Computed values

[HSE06] zinc-blende InP, Cr_{In} center, spin magnetic moments of 3 and 4 μB in charge states 0 and -1, respectively: (-/0) thermodynamic transition level above the valence band edge = 0.79 eV, (-/0) thermodynamic transition level below the conduction band edge = 0.56 eV; vs experiment: InP (F-43m): defect level above the valence band 0.96 eV (for Cr, acceptor), defect level below the conduction band 0.4 eV (for Cr, deep acceptor, approximate)
[harmonic transition-state theory on rev-vdW-DF2] the reaction (CH3)2NNH2* → CH3N(CH2)NH2* + H* on Ru(0001) precovered with 2.9 tmm per nm², 1.02 nm² cell, tmm: trimethylenemethane (remark: this method missed its lab check on clean surfaces' barriers; the barrier may be too high, as the path starts above the reactants' lowest state; may be too fast, as any rise to the separated fragments isn't counted): log10 of the forward rate coefficient in s⁻¹ at 200 °C = 2.8, log10 of the forward rate coefficient in s⁻¹ at 300 °C = 4.4, log10 of the forward rate coefficient in s⁻¹ at 400 °C = 5.6, log10 of the reactive uptake coefficient at 300 °C, excluding site blocking by the layer = -9.4
[r2SCAN on r2SCAN+rVV10 geometries] bare W(110), C atom (bonded to H and 2 C, and to W of the surface) of intact adsorbed Ru(EtCp)2, coverage 0.88 per nm² (remark: partly dissociated, with a bond stretched by over 18%): Bader charge on C in the ground state = -0.20 e
[HSE06 on r2SCAN geometries] P-4m2 GaAlAs₂ doped with 1.4×10²¹ cm⁻³ Zn (12.5% of the Al sites), ordered alloy phase, periodic dopants in the neutral charge state, undoped r2SCAN lattice vectors, spin-orbit effects omitted (remark: not checked against measurements): ε_v − ε_F = 0.271 eV, E_C − E_F = 1.994 eV